First-principles data

tetragonal RuNi<sub>2</sub>Cu<sub>2</sub>Al<sub>5</sub> (P4mm) / optB88-vdW / computed band gap: 0.0 eV
triclinic C<sub>7</sub>H<sub>10</sub>O<sub>5</sub> (P1), at 2 GPa / revPBE0 / computed band gap: 7.3 eV
rhombohedral Hf<sub>3</sub>ZrCN<sub>2</sub> (R3m), +3% [11-20] uniaxial strain / DFT-LDA / density of states within about 0.2 eV of the Fermi level: 0.438 states/eV per atom
trigonal CaSn<sub>2</sub>Se<sub>3</sub> (P-3m1) / GGA-PBEsol / lowest optical phonon at the zone centre (negative if imaginary): 54.60 cm⁻¹ / onset of strong absorption (10 per μm): 1.575 eV / reflectance at 589 nm: 46.94 % / extinction coefficient at 589 nm: 1.092 / refractive index at 193 nm: 0.970 / extinction coefficient at 193 nm: 1.790
orthorhombic Nb<sub>6</sub>AgHg<sub>3</sub> (Amm2) / vdW-DF2 / density of states within about 0.2 eV of the Fermi level: 0.614 states/eV per atom
tetragonal TiNi<sub>2</sub>Ga (P4/mmm), +1.6% (001) biaxial strain, out-of-plane dimension fixed / MS1 / density of states within about 0.2 eV of the Fermi level: 0.732 states/eV per atom / mean Fermi velocity: 2.930 10⁵ m/s / energy relative to the unstrained cell: 6.545 meV/atom / mean in-plane stress, positive in tension: 5.177 GPa
monoclinic Fe<sub>4</sub>Pt<sub>3</sub>Mn (C2/m) / HISS / computed band gap: 0.0 eV
tetragonal EuFCl (P4/nmm), +2% [001] uniaxial strain / r2SCANh / magnetic moment: 2.3 μB/atom
trigonal InB<sub>7</sub>P<sub>6</sub>As<sub>2</sub> (P3m1), biaxial ε<sub>∥</sub> = -0.8%, (0001) plane / r2SCAN+D3(BJ) / strain normal to the (0001) plane: 0.108 %
roquesite (copper indium sulfide) / GGA-PBEsol / shear modulus (Hill average): 26.61 GPa / Young's modulus (Hill average): 71.48 GPa / elastic constant C11: 96.35 GPa / elastic constant C12: 64.85 GPa / elastic constant C13: 65.87 GPa / elastic constant C33: 97.33 GPa
ReTi2S2Se4 (P3m1) / r2SCAN+rVV10 / density of states within about 0.2 eV of the Fermi level: 0.396 states/eV per atom
rhombohedral KNaSrCaI<sub>6</sub> (R3) / MACE-MPA-0 (machine-learned potential) / elastic constant C44: 6.68 GPa / Poisson's ratio (Hill average): 0.339 / longitudinal speed of sound in a polycrystal: 2.457 km/s / transverse speed of sound in a polycrystal: 1.213 km/s / elastic Debye temperature: 113.8 K